{"compound": "interstitial H atom near the interface of a HfO2 layer on Ge(001)", "system": "0.5 Å into the Ge from interface 2, the lower (001) face of Ge against HfO2, bonded to 1 O at charge +1, bonded to 1 O at charge -1", "method": "TASK", "remark": "one site in one model; the H stays a proton, with its electrons on the stack's own atoms; its depth differs with its charge; the same calculation in HSE06 missed its lab check", "transition level above valence band of Ge (+1/-1) [eV]": 0.66}
{"compound": "interstitial H atom near the interface of a GeO2 layer on Ge(001)", "system": "0.3 Å from interface 1 in a-GeO2, bonded to 1 O for q = +1 and to 1 Ge for q = -1", "method": "DFT (r2SCAN)", "remark": "one site in one model; one charge is only metastable; includes a wider rearrangement of the stack; the H stays a proton, with its electrons on the stack's own atoms; not converged with the cell's size; the same calculation in HSE06 missed its lab check", "transition level above valence band of Ge (+1/0) [eV]": 0.75, "transition level above valence band of Ge (0/-1) [eV]": -0.23}